Simulation summary

1. loss of one H atom from adsorbed NH2NH to the Ru(10-15) surface, leaving NHNH* and H*: harmonic transition-state theory on r2SCAN+rVV10//rev-vdW-DF2 (remark: the same calculation in rev-vdW-DF2 missed its lab check on barriers) decadic logarithm of the forward rate coefficient in s⁻¹ at 200 °C 6.7, decadic logarithm of the forward rate coefficient in s⁻¹ at 300 °C 7.9, decadic logarithm of the forward rate coefficient in s⁻¹ at 400 °C 8.7, log10(k_rev/s⁻¹) at 300 °C, per site at unit coverages 1.2
2. loss of one Br atom from adsorbed BHBr2 to the Mo(321) surface, leaving BHBr* and Br*: harmonic transition-state theory on rev-vdW-DF2 (remark: this method missed its lab check on barriers) decadic logarithm of the forward rate coefficient in s⁻¹ at 200 °C 12.6, decadic logarithm of the forward rate coefficient in s⁻¹ at 300 °C 12.6, decadic logarithm of the forward rate coefficient in s⁻¹ at 400 °C 12.6, log10(k_rev/s⁻¹) at 300 °C, per site at unit coverages 2.3, common logarithm of the reaction probability per molecule striking the surface from the gas at 300 °C 0.0